Computed values

crystal & space group & system & functional & result \\
\hline
CoPdNi$_{4}$ intermetallic & C2/m, no. 12 & +3% strain along [100], no Poisson relaxation & r2SCAN & net moment 0.90 μB/atom \\
Sn3GeS4 & P2/c & on the lattice of Sn3GeSe4 & PBEsol & mean distance to the nearest neighbour 2.655 Å; mean distance from the S site to its 6 nearest neighbours 2.933 Å \\